First-principles data

Compound  System  Theory  Energy relative to the unstrained structure [meV atom⁻¹]  σ (uniaxial, tension positive) [GPa]
half-Heusler MnCoTe  -3% strain applied along the [111] axis  PET-OMat-S (machine-learned potential)  6.774  -4.396